Calculated properties

Compound, Symmetry, Case, Theory, Work function [eV]
NbPt, Pmmn, (111) surface, r2SCAN, 4.7
ThWCoSi2, Cccm, (100) surface, r2SCAN, 2.7